kyanite (Al2SiO5) (space group P-1, No. 2), (100) biaxial strain, ε_∥ = -3.6%, ε_⊥ = 0 by r²SCAN => mean distance to the nearest neighbour 1.690 Å, shortest distance from Al to its first shell of neighbours 1.780 Å, longest distance from Al to its first shell of neighbours 1.940 Å